DFT results

DFT (PBEsol) run on Pt2SbSe3 (space group P-3) finished: density of states within about 0.4 eV of the Fermi energy = 0.386 states/eV per atom
WC run on Si2CN4 (space group Aea2), Ir substituting for Si, 1 in 8 finished: net spin magnetisation per cell = 1 μ_B, highest spin magnetic moment among all atomic sites = 0.460 μ_B
vdW-DF3-opt1 run on C5 Ti6 (space group C2/m), (110) facet, 13.1 Å thick film (remark: doubtful: it includes the strain energy of another functional's geometry) finished: E_surf = 3.0 J/m^2
MS0 run on B1 Fe1 (space group Cmcm), point defect Co_Fe, site fraction 1/12 (remark: doubtful: it includes the strain energy of another functional's geometry) finished: energy of substitution = 0.1 eV
hybrid DFT (HSE06) run on Pt2 Sn3 (space group P6₃/mmc), point defect Ga_Sn (10-fold site), 4.17% Ga doping (remark: doubtful: differences from other cells or methods may come from unequal k-meshes, smearings or other settings) finished: density of states within about 0.4 eV of the Fermi energy = 0.257 states/eV per atom
rMS-RPBEl run on ordered Ga₀.₇₅Al₀.₂₅P₀.₇₅As₀.₂₅ (space group Pm) finished: atomic volume = 21 Å³/atom
DFT (r2SCAN) run on ordered Si₀.₅Ge₀.₅ (space group R3), point defect Hᵢ[0], simulation box of 48 atoms finished: max. displacement of host atoms = 0.474 Å
hybrid DFT (HSE06) run on Cu4 Pd5 Pt1 (space group P2/m) finished: formation energy referenced to the R3̄m phases of Pt₃Cu₂ and Pd₃Cu₂ = 2.060 meV per atom